{"compound": "ferroelectric NNaO₂(010) surface", "system": "d_slab = 5.5 Å", "method": "DFT-r2SCAN", "remark": "doubtful: it includes the strain energy of another functional's geometry", "surface energy [J/m²]": 0.37}
{"compound": "AgCuNiSn", "space_group": "F-43m", "system": "(110) surface, 4.4 Å film", "method": "DFT-PBEsol", "surface energy [J/m²]": 1.06}
{"compound": "ThCr2Si2-type Co₂ScSi₂(100) surface", "system": "d_slab = 5.6 Å", "method": "DFT-PBE", "remark": "doubtful: it includes the strain energy of another functional's geometry", "surface energy [J/m²]": 2.31}
{"compound": "CaMgH4", "space_group": "P21/m", "system": "(100) surface, 11.5 Å film", "method": "r2SCAN+D4", "remark": "doubtful: it includes the strain energy of another functional's geometry", "surface energy [J/m²]": 0.85}
{"compound": "O₇Sc₂SiTi(010) surface", "space_group": "Cm", "system": "d_slab = 4.3 Å", "method": "DFT-PBE", "remark": "doubtful: it includes the strain energy of another functional's geometry", "surface energy [J/m²]": 1.39}
{"compound": "ordered RuGe₀.₅Si₀.₅(100) surface", "space_group": "P2₁", "system": "d_slab = 9.5 Å", "method": "PET-MAD-S 1.6+D3(BJ) (machine-learned potential)", "surface energy [J/m²]": 2.41}
{"compound": "OsCoSb4", "space_group": "P2/m", "system": "(110) surface, 11.3 Å film", "method": "DFT (LDA)", "surface energy [J/m²]": 1.16}
{"compound": "HfTa2C3", "space_group": "P-3m1", "system": "(10-10) surface, 5.5 Å film", "method": "DFT-PBEsol", "surface energy [J/m²]": 4.12}
{"compound": "CuScSe₂(110) surface", "space_group": "I4̄2d", "system": "d_slab = 8.0 Å", "method": "DFT-r2SCAN", "remark": "doubtful: it includes the strain energy of another functional's geometry", "surface energy [J/m²]": 0.38}
{"compound": "AgCuLa₂Si₂(112̄0) surface", "space_group": "P6̄m2", "system": "d_slab = 6.4 Å", "method": "RPBE", "remark": "doubtful: it includes the strain energy of another functional's geometry", "surface energy [J/m²]": 1.15}
{"compound": "MgS₂Se₂Zn₃(112̄0) surface", "space_group": "P3m1", "system": "d_slab = 10.0 Å", "method": "PBEsol+D3(BJ)", "remark": "doubtful: it includes the strain energy of another functional's geometry", "surface energy [J/m²]": 0.68}
{"compound": "As₂O₆Pb(112̄0) surface", "space_group": "P3̄1m", "system": "d_slab = 10.0 Å", "method": "SevenNet-l3i5 (machine-learned potential)", "surface energy [J/m²]": 0.57}
{"compound": "NSr₂(112̄0) surface", "space_group": "R3̄m", "system": "d_slab = 9.5 Å", "method": "r2SCAN+D3(BJ)", "surface energy [J/m²]": 0.78}
{"compound": "AlBN₂(112̄0) surface", "space_group": "P3m1", "system": "d_slab = 5.7 Å", "method": "SevenNet-0 (machine-learned potential)", "surface energy [J/m²]": 0.53}
{"compound": "CrO₄Ti(010) surface", "space_group": "Cmmm", "system": "d_slab = 13.0 Å", "method": "DFT-PBE", "surface energy [J/m²]": 0.38}
{"compound": "YNbO4", "space_group": "P2/c", "system": "(001) surface, 5.3 Å film", "method": "SevenNet-l3i5 (machine-learned potential)", "surface energy [J/m²]": 0.73}
{"compound": "CuAlNCl", "space_group": "P3m1", "system": "(11-20) surface, 4.9 Å film", "method": "PBE+D3", "remark": "doubtful: it includes the strain energy of another functional's geometry", "surface energy [J/m²]": 1.38}
{"compound": "C₂Hf₅N₃(100) surface", "space_group": "R3̄m", "system": "d_slab = 8.3 Å", "method": "DFT-PBE", "surface energy [J/m²]": 3.46}
{"compound": "Ni₂Sc₂Sn(100) surface", "space_group": "P4/mbm", "system": "d_slab = 10.5 Å", "method": "DFT-r2SCAN", "remark": "doubtful: it includes the strain energy of another functional's geometry", "surface energy [J/m²]": 1.53}
{"compound": "A-type Lu₂O₃(0001) surface", "system": "d_slab = 17.2 Å", "method": "DFT-PBEsol", "surface energy [J/m²]": 0.87}
{"compound": "trigonal Te(0001) surface", "system": "d_slab = 8.0 Å", "method": "DFT-PBE", "surface energy [J/m²]": 0.55}
{"compound": "GaAlO3", "space_group": "R-3", "system": "(10-11) surface, 16.1 Å film", "method": "optB88-vdW", "remark": "doubtful: it includes the strain energy of another functional's geometry", "surface energy [J/m²]": 2.16}
{"compound": "ordered AlP₀.₅As₀.₅(112̄0) surface", "space_group": "R3m", "system": "d_slab = 17.7 Å", "method": "DFT-r2SCAN", "remark": "doubtful: it includes the strain energy of another functional's geometry", "surface energy [J/m²]": 0.94}
{"compound": "EuGe2-type CaSi₂(112̄0) surface", "system": "d_slab = 9.7 Å", "method": "DFT-PBE", "surface energy [J/m²]": 0.80}